{"compound": "polar orthorhombic (Pca21) ZrO2 with Sc on 6.25% of the cation sites and compensating vacancies on 1.56% of the O sites", "system": "no applied stress, one SQS realization with cell contents Zr30Sc2O63", "method": "r2SCAN+rVV10", "Sc effective coordination number": 6.2, "mean bond length at Sc sites [Å]": 2.139, "Zr effective coordination number": 6.7, "mean bond length at Zr sites [Å]": 2.143, "O effective coordination number": 3.4, "mean bond length at O sites [Å]": 2.142}
{"compound": "cubic BAs", "system": "Ti_i center", "method": "r2SCAN with HSE06 band edges", "remark": "a lower state may be missing; less sure for a partly filled d or f shell", "(0/+) level relative to the valence band maximum [eV]": 1.24, "(0/+) level's depth below the conduction band minimum [eV]": 0.58, "(−/0) level relative to the valence band maximum [eV]": 1.62, "(−/0) level's depth below the conduction band minimum [eV]": 0.21}
{"compound": "aqueous reaction Si(OH)3-NH2 + F⁻ (Si–N cleavage, SiN_x cluster model)", "system": "extra explicit waters: 4, etchant: 1 M, mechanism: associative", "method": "LC-ωPBE-D3(BJ)/SMD//B3LYP-D4", "remark": "this method missed its lab check", "Gibbs energy of the third reaction intermediate (adduct) minus the summed Gibbs energies of the individual reactants at 25 °C [kJ mol⁻¹]": 6.6, "TS4 Gibbs energy ΔG referenced to the separate reactants at 25 °C (Si–N bond rupture) [kJ mol⁻¹]": 18.2, "Gibbs energy ΔG of the post-reactive complex relative to the reactants at infinite separation (25 °C) [kJ mol⁻¹]": -23.4}
{"compound": "the reaction Co(CH2CHCH2)(CO)3* → Co(CH2CHCH2)(CO)2* + CO* on Si-terminated CoSi2(111)", "method": "rev-vdW-DF2", "cobalt-carbon distance in the activated complex (bond being broken) [Å]": 1.98, "abs(ν_imag) at the TS, rigid slab [cm^-1]": 118, "net charge on the adsorbate at the saddle point (Bader partitioning) [e]": -0.49, "ΔZPE‡ (forward) [eV]": -0.03}
{"compound": "reaction Ru(acac)2* + H* → Ru(acac)* + Hacac* on Ru/Si-terminated CsCl-type RuSi(110)", "system": "Hacac: acetylacetone (enol), acac: acetylacetonate", "method": "optB88-vdW//rev-vdW-DF2", "remark": "the same calculation in rev-vdW-DF2 missed its lab check; the surface itself rearranges; the barrier may be too low, as DFT didn't follow the whole path; DFT didn't follow the whole path", "reaction barrier referenced to the separately adsorbed reactants [eV]": 1.20}
{"compound": "antipolar orthorhombic (Pbca) ZrO2 with Sr on 3.12% of the cation sites and compensating vacancies on 1.56% of the O sites", "system": "clamped to the polar phase's (001) plane at -2% biaxial strain, in its own lowest orientation, one quasi-random Zr31SrO63 cell", "method": "r2SCAN+rVV10", "mean atomic charge of Sr from Bader analysis [e]": 1.60, "mean atomic charge of Zr from Bader analysis [e]": 2.68, "mean atomic charge of O from Bader analysis [e]": -1.35}
{"compound": "trimethylsilylated amorphous SiO2 (2.1 OSi(CH3)3 nm⁻², 2.1 OH nm⁻²)", "system": "etch step (*O)3Si(OH) + HF(g) → (*O)3SiF + H2O(g) (HF replacing OH), Si site with initial Si-O bond lengths of 1.60, 1.61, 1.62 and 1.65 Å, cleavage of the 1.62 Å bond, 1.45 nm² surface cell", "method": "r2SCAN+rVV10", "remark": "one patch of a glass that a learned potential made; one site of one small amorphous model", "slab valence band maximum (VBM) including surface states, relative to vacuum, before reaction [eV]": -7.00, "vacuum-aligned LUMO level of the starting slab [eV]": -1.40, "vacuum-referenced energy of the slab's highest occupied state after reaction and desorption of any volatile product [eV]": -6.84, "bottom of the slab's unoccupied states relative to vacuum at the end of the step, with any evolved gas removed [eV]": -1.27}
{"compound": "Ni(CO)4/NiAl(110) adsorption system (Al/Ni-terminated, 3.2 CH3/nm² preadsorbed)", "system": "0.94 nm² surface supercell", "method": "r2SCAN+rVV10//rev-vdW-DF2", "remark": "the same calculation in rev-vdW-DF2 missed its lab check on clean surfaces; it may split as it lands; it binds differently on the clean surface", "change in adsorption energy relative to the clean surface (positive = weaker binding) [eV]": -1.49}
{"compound": "Al3Ta", "space_group": "I4/mmm", "system": "jump of one host Al atom into a neighboring Al vacancy, 2.71 Å jump with fractional vector -0.5, -0.5, 0, from the 4d Al site to an equivalent one, D022 structure", "method": "r²SCAN", "remark": "not checked against measurements", "activation barrier for the jump [eV]": 0.65}
{"compound": "beta-Si3N4", "space_group": "P63/m", "system": "Mn on Si's site, charge -2, spin 5/2, about Cs symmetry, nucleus: Si with 4 N at 1.65 to 1.76 Å, 3.04 Å from the atom with the most spin, mean of 2 alike", "method": "HSE06", "spin density integrated over the atom's Voronoi cell [electrons]": 0.014, "integrated s spin density inside the atomic PAW sphere [electrons]": 0.002, "p-orbital spin population in the atom's PAW sphere [electrons]": 0.004, "d-orbital spin population in the atom's PAW sphere [electrons]": 0.004}
{"compound": "N_O in amorphous In-Ga-Zn-O (In:Ga:Zn = 4:2:3)", "system": "nearest neighbors of the original O atom: Ga (1.88 Å), Zn (2.05 Å), Zn (2.06 Å), In (2.41 Å), E_F = E_C, vs. ½N2 and ½O2", "method": "DD-PBE0", "remark": "a learned potential made the glass; not checked against measurements, and a related check on crystals missed; one site in one model", "E_f (q = +1) [eV]": 5.91, "E_f (q = -1) [eV]": 2.95}
{"compound": "amorphous indium-zinc oxide (1:3 In:Zn)", "system": "O atom (bonded to 2 In and 2 Zn; 2.60 Å from the defect) at interstitial H (charge -1; as H on metal; nearest metals In at 2.0 Å, In at 2.1 Å, Zn at 2.4 Å, Zn at 2.6 Å and Zn at 2.7 Å)", "method": "LAK on r2SCAN geometries", "remark": "such values missed their lab check; a learned potential made the glass; usually not the lowest form at this charge", "¹⁷O QCC (C_Q) [MHz]": 1.48}
{"compound": "initially clean Cu(100) after adsorption of 1.0 Br atoms per nm²", "system": "surface unit cell of 1.01 nm²", "method": "rev-vdW-DF2//r2SCAN+rVV10", "remark": "r2SCAN+rVV10 missed its lab check on level shifts", "work function Φ [eV]": 4.79, "ΔΦ relative to the unmodified surface [eV]": 0.04}
{"compound": "bare Ru(0001) slab", "system": "C atom (in C9H9O3Ru; bonded to 2 H, C and Ru) of the adsorbed product of the step Ru(dmbd)(CO)3 → C9H9O3Ru* + H* (Ru(dmbd)(CO)3 dissociates at a C-H bond of one of the diene's methyls; dmbd = 2,3-dimethylbutadiene), adsorbed at a surface density of 0.99 × 10¹⁴ per cm²", "method": "RPBE ΔSCF on r2SCAN+rVV10 geometries", "remark": "not checked against measurements; the product may have lower forms", "core-level C 1s binding-energy shift (relative to C bonded to 2 H, C and Ru in gaseous Ru(dmbd)(CO)3, after adding the adsorbate-free surface's work function) [eV]": -0.64}
{"compound": "amorphous InGaZnO4 (cooled at 270 K/ps)", "system": "Zn atom (bonded to 4 O; 2.82 Å from the defect) at an O vacancy (charge 0; the missing O was bonded to 1 In, 1 Ga and 1 Zn; nearest metals Ga at 1.6 Å, In at 2.4 Å, Zn at 2.5 Å, Zn at 2.8 Å and In at 3.0 Å)", "method": "r²SCAN", "remark": "not checked against measurements; a learned potential made the glass; it may ionize in a larger cell; with the core hole its sign may differ", "ΔE_B(Zn 1s, initial state) with respect to the pristine-film Zn average [eV]": -0.03, "ΔE_B(Zn 1s, initial state) with respect to the same site in the defect-free cell [eV]": -0.09}
{"compound": "an O vacancy near the interface of SiO2 on Si(110)", "system": "3.4 Å into the amorphous SiO2 from interface 2, at a site bonded to 2 Si, Fermi level at the VBM of Si, against O2 molecules", "method": "HISS", "remark": "one site in one model; not checked against measurements", "E_f (q = +2) [eV]": 5.55, "E_f (q = 0) [eV]": 5.54}
{"compound": "wurtzite-type Al0.75Sc0.25N with magnesium substituted on 8.33% and titanium on 8.33% of the cation sites", "system": "no applied stress, one SQS realization with cell contents Al28Sc12Ti4Mg4N48", "method": "r2SCAN+rVV10", "remark": "this method missed its lab check", "in-plane optical dielectric constant (perpendicular to c)": 5.15, "out-of-plane optical dielectric constant (parallel to c)": 5.48}
{"compound": "monoclinic HfO2", "space_group": "P21/c", "system": "Hf_i center, charge -1, spin 1/2, about C1 symmetry, nucleus: Hf with 7 O at 2.03 to 2.27 Å, 5.09 Å from the atom with the most spin", "method": "HSE06", "remark": "hardly checked against measurements for such a metal; the orbital term is left out, and may be large; the isotropic part lacks core polarization", "¹⁷⁷Hf isotropic hyperfine parameter a_iso [MHz]": 11.1, "b(¹⁷⁷Hf) in A∥ = a + 2b [MHz]": -0.32}
{"compound": "amorphous Ga-Zn oxide (Ga:Zn = 1:1)", "system": "Zn atom (neighbours O at 1.98, 1.99 and 2.02 Å; H at 1.93 Å; nearest metal Ga at 2.92 Å; 1.77 Å from the defect) at an O vacancy holding one H (charge 0; as H on metal; the missing O was bonded to 2 Ga and 1 Zn; nearest metals Zn at 1.8 Å, Ga at 1.9 Å, Ga at 2.1 Å, Zn at 3.4 Å and Ga at 3.5 Å)", "method": "r²SCAN", "remark": "not checked against measurements; a learned potential made the glass; the isotropic part lacks core polarization; this form is never the stable one in HSE06", "⁶⁷Zn isotropic hyperfine parameter A_iso [MHz]": 64.7, "⁶⁷Zn hyperfine tensor eigenvalue closest to zero [MHz]": 59.7, "⁶⁷Zn HFC tensor principal value of intermediate magnitude [MHz]": 61.1, "largest-magnitude ⁶⁷Zn A-tensor principal component [MHz]": 73.5}
{"compound": "c-BN", "system": "B_i center, charge 0, spin 1/2, about C2v symmetry, nucleus: N with 3 B at 1.28 to 1.43 Å, with the most spin", "method": "DD-PBE0 on HSE06 geometries", "isotropic hyperfine parameter A_iso of ¹⁴N [MHz]": 18.7, "nitrogen-14 anisotropic hyperfine parameter (A∥ − a)/2 [MHz]": 28.5, "¹⁴N nuclear quadrupole coupling constant [MHz]": -2.57, "spin density integrated over the atom's Voronoi cell [electrons]": 0.468}
{"compound": "cation–anion codoped Pca2₁ Hf0.5Zr0.5O2 (La on 6.25% of cation sites, F on 3.12% of anion sites)", "system": "zero stress, single Hf15Zr15La2O62F2 SQS, homogeneous polarization switching via Pbcm, O ions crossing the cation planes", "method": "HSE06 on r2SCAN+rVV10 geometries", "remark": "not checked against measurements", "switching barrier E_b [meV per formula unit]": 177.0}
{"compound": "zincblende BP", "system": "Ta_B center, uncharged, 2 unpaired e⁻", "method": "HSE06", "remark": "from a small supercell, whose images affect the defect strongly", "separation between the tantalum atom and each of its 4 nearest phosphorus atoms [Å]": 2.29, "Ta–P bond-stretching stiffness for each of the 4 P atoms closest to Ta [eV/Å²]": 19.2}
{"compound": "AlN(0001) surface terminated by NH2 on three quarters of the top Al and by NH3 on the remaining quarter", "system": "reaction AcOH → C2H3O2* + H* (AcOH = acetic acid), 1.00 nm² surface unit cell", "method": "r2SCAN+rVV10", "remark": "the polar slab has an unscreened field", "d(H–N) of the new bond in the product [Å]": 1.05}
{"compound": "breaking of the Ge-O bond in a cluster model of GeO2, Ge(OH)3-OGe(OH)3, on reaction with HCl in the aqueous phase", "system": "explicit solvation by 3 extra waters, 1 molar etchant in preassociated form, associative channel", "method": "ωB97M-V/SMD//B3LYP-D4", "remark": "this method missed its lab check", "Gibbs free energy of activation ΔG‡ at 25 °C for the greatest climb from the reactants or any previously reached minimum [kJ mol⁻¹]": 20.6, "lg(k/s⁻¹) per bond from Eyring theory at 25 °C and c(preassociated etchant) = 1 mol/L": 9.2}